Calculated properties

Task: estimate the DFT-r2SCAN result for MnPdAs (space group P-62m).
Answer: mean imaginary dielectric constant ε₂ due to interband transitions at wavelengths of 800 to 2500 nm 28